DFT results

crystal; symmetry; case; theory; remark; lowest principal value of the elastic dipole (positive if it expands the crystal) (charge 0) [eV]; middle principal value of the elastic dipole (positive if it expands the crystal) (charge 0) [eV]; highest principal value of the elastic dipole (positive if it expands the crystal) (charge 0) [eV]
monoclinic zirconia; P21/c; Y_{Zr}–C_{O} pair, in its lowest form at each charge; r²SCAN; "the supercell may bias an open shell's anisotropy; not checked against measurements"; 6.2; 12.1; 19.3